1. AuRbTe in #51: r²SCAN+rVV10 shear modulus 9 GPa, Young's modulus 24 GPa
2. NaCl-type AsY: r2SCAN shear modulus 57.6 GPa, Young's modulus 140 GPa
3. Ti3Mn in Fm-3m: r2SCAN shear modulus 52 GPa, Young's modulus 131 GPa
4. AgGaSe₄Sn in #82: r2SCAN shear modulus 15 GPa, Young's modulus 40 GPa
5. AlCuSTe in #9: r²SCAN+rVV10 shear modulus 32 GPa, Young's modulus 84 GPa
6. scheelite-type CaMoO4 in I41/a: r²SCAN+U shear modulus 41 GPa, Young's modulus 105 GPa [experimental value: shear modulus = 39.9 GPa (powellite, single crystal, 298 K, isotropic average), Young's modulus = 103 GPa]
7. Sr2O(CN2) in R-3m: r2SCAN shear modulus 18 GPa, Young's modulus 49 GPa
8. CdSiP2 in I-42d: r2SCAN shear modulus 43 GPa, Young's modulus 109 GPa
9. O₁₃Sb₆ in #8: r²SCAN+rVV10 shear modulus 72 GPa, Young's modulus 177 GPa
10. Sr2Fe2Ge2N in C2/m: r2SCAN shear modulus 39 GPa, Young's modulus 95 GPa
11. Cd4ZnS5 in I-4: r²SCAN+rVV10 shear modulus 19 GPa, Young's modulus 52 GPa
12. MgTi4Co5 in P4/mmm: r2SCAN shear modulus 85.9 GPa, Young's modulus 211 GPa